Computed values

Task: estimate the HSE result for C substituting for S in chalcopyrite CuGaS2 (space group I-42d) (1 in 16) (remark: doubtful: it includes the strain energy of another functional's geometry).
Answer: substitution energy 4.81 eV

Task: estimate the BLYP result for a substitutional Bi impurity at the Si site in Co2HfSi2 (space group I4/mmm, #139) (1 in 10) (remark: doubtful: it includes the strain energy of another functional's geometry).
Answer: substitution energy 3.83 eV

Q: What does r²SCAN give for a substitutional In impurity at the Zn site in Zr2Cu2Zn (space group P4/mbm, #127) (1 in 6)?
A: The substitution energy is -0.69 eV.

Q: What does GGA-PBEsol give for a substitutional Fe impurity at the Zn site in MgCdZnSe3 (space group Imm2, #44) (1 in 5)?
A: The substitution energy is 1.71 eV.

Task: estimate the r2SCAN+SOC result for a substitutional Re impurity at the Mo site (next to 8 W) in TaW3Mo4 (space group Pmmm, #47) (1 in 16) (remark: doubtful: it includes the strain energy of another functional's geometry).
Answer: substitution energy -0.13 eV

Task: estimate the r²SCAN result for a substitutional Zn impurity at the Cu site in Cu2SnTe3 (space group Cm, #8) (1 in 10).
Answer: substitution energy -0.20 eV

Task: estimate the GGA-PBEsol result for a substitutional Cr impurity at the P site in Ag3PS4 (space group Pmn21, #31) (1 in 4).
Answer: substitution energy -0.08 eV

Q: What does PBEsol+D3(BJ) give for a substitutional As impurity at the Bi site (next to 2 S and 4 Te) in Bi2Sb4STe8 (space group P1, #1) (1 in 4) (remark: doubtful: it includes the strain energy of another functional's geometry)?
A: The substitution energy is 0.97 eV.